Calculated properties

| Crystal | Case | Theory | Remark | E − E(AbbA BccB) [meV per unit cell] | Interlayer distance between facing atomic planes [angstrom] |
|---|---|---|---|---|---|
| bilayer of GaSe-type In2SSe (S-In-In-Se from the bottom) on GaSe-type In2SSe (Se-In-In-S from the bottom) in AbbA AbbA stacking | sites lettered from the bottom, anions in capitals | optB86b-vdW | not checked against measurements; sensitive to the choice of valence shells | 100.06 | 3.686 |